DFT-r2SCAN predicts that the recoil ejection of SiBr3 from the surface of Br/Si(100) at a coverage of 8.5 nm⁻² (substrate initially bare with p(2×2) buckled dimers) (SiBr$_{3}$ group with 1 Si–Si back-bond and its Si at 1.48 Å below the outermost atom, launched as a whole along the outward normal, 1.18 nm² surface cell, T = 0 K) has a length of its Si-Si bond to the surface (before the kick) of 2.40 Å, an average intra-group Si-Br bond length before the kick of 2.21 angstrom and a net Bader charge on the group before the kick of -0.16 e.
DFT-r2SCAN gives the recoil ejection of SiF from the surface of 2×1 reconstructed Si$_{0.5}$Ge$_{0.5}$(100) surface, each dimer atom bearing one H, with F substituted for H at a density of 1.6 per square nanometre (outward normal recoil of the whole SiF group, 1 Si-Si and 2 Si-Ge bonds to the surface, Si 1.55 Å below the highest atom, 1.22 nm² cell at 0 K) a length of its Si-Si bond to the surface (before the kick) of 2.34 Å, a mean Si–Ge anchoring bond length, pre-kick of 2.42 angstrom, a d_Si–F (intragroup, before kick) of 1.62 angstrom and a net Bader charge on the group before the kick of 0.14 e.